DFT results

## tetragonal Tl2TiCl5 in P4/mmm
r2SCAN+U+rVV10 results
calculated direct band gap: 1.76 eV

## V9O8F2 in R-3m
r2SCAN+rVV10 results
magnetic moment per atom: 0.16 μB/atom

## cubic CaMgNi4 in F-43m
DFT (PBEsol) results
average volume per atom: 13.7 Å³/atom

## rhombohedral La2LuAlO6 in R-3
HSE06 hybrid DFT results
ΔHf: -3.45 eV atom⁻¹